DFT results

Task: estimate the rVV10 result for Re2SeTe3 (space group P-1, triclinic) (remark: without LO-TO splitting).
Answer: top optical phonon 272 cm-1

Task: estimate the r2SCAN+rVV10 result for Y6Pt13Ga4 (space group Im-3m).
Answer: density of states within about 0.4 eV of the Fermi level 0.349 states/eV per atom

Q: What does hybrid DFT (HSE06) give for a substitutional C impurity at the O site (4-fold site) in wolframite-type indium vanadate (1 in 32) (remark: doubtful: the cells may differ in a second way, such as a distortion that only some of them made, so their differences needn't come from the stated change)?
A: The substitution energy is 5.3 eV.

Task: estimate the DFT-PBEsol result for Sb substituting for Ge in YAlGeO5 (space group Pbam) (1 in 4).
Answer: calculated widest gap near the Fermi level 2.047 eV and calculated gap between filled and empty levels 0.054 eV

Task: estimate the vdW-DF-cx result for Sr4Ca4Mg3Ag (space group P1) (remark: doubtful: it includes the strain energy of another functional's geometry).
Answer: energy of mixing from SrCaAg and SrCaMg in the C2/m structure 19.79 meV/atom

Task: estimate the DFT-PBEsol result for Ag2TeS2Se (space group Cmc21).
Answer: volume 25 Å³/atom

Task: estimate the r2SCAN+rVV10 result for the (10-10) facet of Rh5Co (space group P-3m1, trigonal) (4.6 Å film) (remark: doubtful: it includes the strain energy of another functional's geometry).
Answer: surface energy 2.8 J/m2

Q: What does BEEF-vdW give for a (001) film of RuFeIr3 (about 10 Å thick (on the ordered crystal's own axes))?
A: The work function is 5.4 eV.

Q: What does SG4 give for Hf4NbC4N (space group R-3m)?
A: The density of states within about 0.4 eV of the Fermi level is 0.228 states/eV per atom.

Q: What does DFT (LDA) give for the (11-20) facet of BaGaGeH (space group P3m1, trigonal) (10.8 Å film) (remark: doubtful: it includes the strain energy of another functional's geometry)?
A: The surface energy is 0.9 J/m2.

Q: What does hybrid DFT (HSE06) give for Nb substituting for Pd in δ-Pd2Al3 (space group P-3m1) (1 in 18)?
A: The substitution energy is 4.0 eV.

Q: What does DFT (r2SCAN) give for a neutral Ni monovacancy (site 2 of 5) in WNi14Ga (space group P4/mmm, tetragonal) (32-atom cell, from the pure elements)?
A: The defect formation energy is 1.2 eV.